Calculated properties

SiO$_{2}$ on fully strained Si$_{0.75}$Ge$_{0.25}$(001) (a$_{∥}$ = a_Si), Si dangling bond (backed by two Si and one Ge, a model of the Pb1 centre) with N in place of the Si near the interface, d$_{int}$ = 1.0 Å (in Si$_{0.75}$Ge$_{0.25}$, from interface #1) by HISS (remark: one site in one model; not checked against measurements) → passivation reaction energy (negative if exothermic) exchanging atoms with N2 molecules and Si (Fermi level at mid-gap of Si0.75Ge0.25) -1.51 eV